Compound  Space group  System  Functional  Remark  Result
molybdenite (molybdenum disulphide)  P63/mmc  (V_Mo + Nb_Mo) complex  HSE06  shallow levels aren't counted  maximum stable defect charge q 0 e
4H-SiC  P63mc  Cl on C's site next to Mg on Si's site  HSE06  shallow levels aren't counted  maximum stable defect charge q 1 e; most negative thermodynamically stable charge state -1 e
α-Al2O3  R-3c  Mg on Al's site next to N on O's site  HSE06  Mg_Al–N_O(+4) can rearrange into a lower defect; Mg_Al–N_O(+4) may not be converged; shallow levels aren't counted  maximum stable defect charge q 4 e
HfO2  Pca21  Si on Hf's site next to Sr on Hf's site  HSE06  the host may rearrange around Si_Hf–Sr_Hf(0); shallow levels aren't counted  maximum stable defect charge q 0 e